{"formula": "GaIrSr", "sg": "P4/nmm", "xc": "r²SCAN", "mean Bader charge (Sr) [e]": 1.31, "mean Bader charge (Ir) [e]": -1.09, "mean Bader charge (Ga) [e]": -0.22}
{"formula": "CaAu3Ge", "sg": "I4mm", "xc": "r²SCAN", "mean Bader charge (Ca) [e]": 1.52, "mean Bader charge (Au) [e]": -0.62, "mean Bader charge (Ge) [e]": 0.34}
{"formula": "D019 InTi3", "xc": "r²SCAN", "mean Bader charge (Ti) [e]": 0.51, "mean Bader charge (In) [e]": -1.53}
{"formula": "MnGa2", "sg": "P4/mmm", "xc": "r²SCAN", "mean Bader charge (Mn) [e]": 0.14, "mean Bader charge (Ga) [e]": -0.07}
{"formula": "AgYTe2", "sg": "Amm2", "xc": "r²SCAN+rVV10", "mean Bader charge (Ag) [e]": 0.06, "mean Bader charge (Y) [e]": 1.80, "mean Bader charge (Te) [e]": -0.93}
{"formula": "Ni4Y3B4N3", "sg": "I4/mmm", "xc": "r²SCAN", "mean Bader charge (Y) [e]": 1.90, "mean Bader charge (Ni) [e]": -0.20, "mean Bader charge (B) [e]": 0.42, "mean Bader charge (N) [e]": -2.20}
{"formula": "Zr3MnK2S8", "sg": "R3m", "xc": "r²SCAN+rVV10", "mean Bader charge (K) [e]": 0.85, "mean Bader charge (Mn) [e]": 1.29, "mean Bader charge (Zr) [e]": 2.21, "mean Bader charge (S) [e]": -1.20}
{"formula": "Zn3Mn4Sc2C3", "sg": "C2/c", "xc": "r²SCAN", "mean Bader charge (Sc) [e]": 1.63, "mean Bader charge (Mn) [e]": 0.72, "mean Bader charge (Zn) [e]": -0.52, "mean Bader charge (C) [e]": -1.53}